Computed values

* second intermediate in the aqueous cleavage of the Si-As bond of Si(OH)3-AsH2 (a cluster model of arsenic-doped silicon) by HF2⁻, 3 further explicit waters, etchant at 1 mol/L, associative path; at this point: with the bond broken and a new group on the center: ωB97M-V/SMD//B3LYP-D4 intrinsic atomic orbital charge on the leaving As -0.67 e